{"formula": "film of tetragonal Rb2HgO2(001) on cubic CdS(100)", "xc": "r2SCAN+rVV10 with HSE06 band edges", "ΔEv (Rb2HgO2 relative to CdS) [eV]": -0.28, "ΔEc (Rb2HgO2 relative to CdS) [eV]": 1.00}